DFT results

Within DFT-PBE, monoclinic Ti3VO8 (Cm, monoclinic) is found to have an average distance between Ti and its 5 nearest neighbours of 1.943 angstrom.